First-principles data

Pb2MnTeO6 in Fm-3m was studied in r²SCAN+U, where its Te-site Vzz equals 0.071 ×10²¹ V/m², its (Vxx − Vyy)/Vzz at the Te site equals 0.00, its O-site Vzz equals 10.1 ×10²¹ V/m², its (Vxx − Vyy)/Vzz at the O site equals 0.00, its O quadrupolar coupling magnitude equals 6.24 MHz and its highest-frequency O NQR line equals 1.87 MHz.

Pt9Sn2Ge in P4/mmm was studied in r²SCAN, where its second-order elastic constant C11 equals 278 GPa, its second-order elastic constant C12 equals 198 GPa, its second-order elastic constant C13 equals 194 GPa, its second-order elastic constant C33 equals 285 GPa, its second-order elastic constant C44 equals 70.6 GPa and its second-order elastic constant C66 equals 70.2 GPa.